Computed values

| Formula | Symmetry | System | Functional | Remark | Surface energy [J/m2] |
|---|---|---|---|---|---|
| hafnium tantalum germanide HfTaGe | I4/mmm, tetragonal | (001) surface plane, 14.6 Å thick film | HSE06 | doubtful: it includes the strain energy of another functional's geometry | 1.94 |